| Crystal | Case | Theory | Remark | Core-level Ti 2p3/2 binding energy (from the Fermi level, calibrated to one measured line) [eV] |
|---|---|---|---|---|
| pristine TiN (100) facet | surface Ti atom (bonded to 5 N and H; 0.1 Å below the adsorbate-free surface's top heavy atom) beside intact adsorbed SiHCl3, coverage 0.86 per nm² | r2SCAN ΔSCF on r2SCAN+rVV10 geometries | its lab check passed, but had no case like this; its calibration, in a metal, may not carry over; at best metastable, as a reacted form is lower | 454.71 |